the gas-phase dissociative electron attachment e⁻ + RuMe → Ru⁻ + CH3 was studied in r2SCAN-D4//ωB97X-D3(BJ) (remark: not checked against measurements; an atom's spin-orbit lowering may be too small), where its E<sub>th</sub> (thermochemical, 0 K) equals 1.39 eV. electron-impact ion-pair formation from gas-phase HfF<sub>2</sub>(NH<sub>2</sub>) giving HfF(NH<sub>2</sub>)⁺ and F⁻ was studied in r2SCAN-D4//ωB97X-D3(BJ) (remark: not checked against measurements), where its E<sub>th</sub> (thermochemical, 0 K) equals 10.42 eV.